First-principles data

compound, symmetry, case, functional, remark, lowest optical phonon at the zone centre (negative if imaginary) [cm⁻¹]
Nb3VC2 (niobium vanadium carbide), #156, +1.5% shear strain between [1-100] and [11-20], DFT (PBE), "doubtful: the k-mesh, or the interpolation on it, may be too coarse", 49.58
ordered CdS0.5Te0.5, #156, -, DFT-LDA, -, 27.39